Simulation summary

- TaS2, sheet, two layers, parallel, S over a deeper S: r²SCAN+D3(BJ) DOS within ~0.2 eV of E_F 0.509 states/eV per atom, interlayer binding energy E_b of the two sheets 0.445 J/m²